First-principles data

dissociation of adsorbed MoF6 into adsorbed MoF5 and F on NH-precovered Mo(110) (10.7 NH per nm²), 1.12 nm² surface supercell / rev-vdW-DF2 (remark: this method missed its lab check on clean surfaces' barriers; DFT didn't follow the whole path) / activation barrier from the adsorbed reactant: 0.73 eV
hydrogen diffusion along the Σ11 (113)[1-10] symmetric tilt grain boundary in face-centered cubic rhodium / RPBE (remark: the same calculation in r2SCAN missed its lab check) / activation energy including any defect formation (along [1-10]): 0.27 eV / activation energy including any defect formation (along [33-2]): 0.39 eV / activation energy in the easiest direction minus the bulk's: -0.10 eV / activation energy in the easiest direction minus the bulk's, plus the segregation energy: -0.24 eV
gaseous ZrH2F2, name: difluorodihydridozirconium / ωB97M-V without VV10//ωB97X-D3(BJ) / dipole moment: 0.29 D
non-crystalline SiO2 with 1 mol of OH per 6 mol of Si (simulation cell Si36O75H6), reaction Si-OH + HCl → Si-Cl + H2O of one molecule with one Si-OH bond, typical-bond average, N = 3 / rev-vdW-DF2 on r2SCAN+rVV10 geometries (remark: the same calculation in r2SCAN+rVV10 missed its lab check on reaction energies; the glass is a bond-switching model) / reaction energy (from the free gas and the empty glass, with the by-product removed to the gas, negative if favourable): 0.31 eV
methylated amorphous SiO2 (a model of SiOCH), with 2.8 Si-CH3 and 1.4 OH per nm², reaction O-H* + RuCpEt(CO)2 → O-RuEt(CO)2* + CpH (RuCpEt(CO)2 = dicarbonyl(cyclopentadienyl)(ethyl)ruthenium), 1.45 nm² cell, gas at 10 Pa / transition-state theory on HSE06-D3(BJ)//r2SCAN+rVV10 (remark: r2SCAN+rVV10 missed its lab check on sticking probabilities; one patch of a glass that a learned potential made; the slab may have a lower form) / log10 of the net rate per site in s⁻¹, ignoring competing reactions (150 °C): -10.1 / log10 of the net rate per site in s⁻¹, ignoring competing reactions (250 °C): -7.6 / log10 of the net rate per site in s⁻¹, ignoring competing reactions (350 °C): -6.0 / log10 of the net rate per site in s⁻¹, ignoring competing reactions (450 °C): -5.1
gaseous FeI(CO)2, name: dicarbonyliodoiron / ωB97M-V//ωB97X-D3(BJ) (remark: not checked against measurements; unsure, as CCSD(T) disagrees; spin-contaminated) / adiabatic electron affinity: 1.93 eV
Pd at the (10-12)[1-210] symmetric tilt grain boundary in hcp Ru, one solute atom per 0.69 nm² / GGA-PBEsol (remark: only its sign in r2SCAN was checked against measurements) / Rice-Wang change in the work of separation per solute atom (negative if embrittling) (solute left where the cleavage finds it): -0.22 eV
gaseous BH2(SMe), name: (methanethiolato)borane / binary-encounter-Bethe (BEB) theory on Hartree-Fock orbitals with an ωB97M-V threshold (remark: not checked against measurements) / peak total electron-impact ionization cross section: 8.96 Å² / electron energy at the peak of the ionization cross section: 68 eV
CH2C adsorbed on O-precovered Ir(111) with 3.9 O atoms per nm², 1.03 nm² surface supercell / rev-vdW-DF2 / net Bader charge on the adsorbate: -0.28 e / work function change on adsorption: -0.39 eV / highest harmonic wavenumber of the adsorbate: 3095 cm-1
N on O's site near the interface of amorphous HfO2 on amorphous In3GaZn2O8, 6.4 Å into the amorphous In3GaZn2O8 from interface 1 / HISS (remark: one site in one model; a metastable level in HSE06; the glass itself may hold the carrier; the same calculation in HSE06 missed its lab check) / transition level above valence band of amorphous In3GaZn2O8 (0/-1): 2.39 eV
Al4 cluster on Cu(111), lowest-energy 2D structure, lying flat / r2SCAN+rVV10 / shortest Al-Al distance within the cluster: 2.67 Å / shortest distance to a surface Cu atom: 2.39 Å / net Bader charge on the cluster: 2.52 e / net Hirshfeld spin moment on the cluster: 0.0 μB / adhesion energy against the free cluster frozen in this shape (positive if bound): 8.29 eV
elementary step Co(PF3)2* + * → Co(PF3)* + PF3* on Si-terminated CoSi2(111) / harmonic transition-state theory on optB88-vdW//rev-vdW-DF2 (remark: the same calculation in rev-vdW-DF2 missed its lab check on barriers) / log10 of the forward rate constant in s⁻¹ (200 °C): 4.3 / log10 of the forward rate constant in s⁻¹ (300 °C): 5.8 / log10 of the forward rate constant in s⁻¹ (400 °C): 6.8 / log10 of the backward rate constant in s⁻¹ (300 °C, per site at unit coverages): -0.4